Calculated properties

DFT-PBEsol predicts that I replacing Br ($\mathrm{I_{Br}}$) in CsBrF$_{6}$ [R$\bar{3}$m] (sublattice concentration 1/4) has a substitution energy of -3.29 eV.
mBEEF predicts that the (001) surface of Sc3SiSe [P21/m] (15.1 Å film) has a density of states within about 0.2 eV of the Fermi energy of 0.574 states/eV per atom.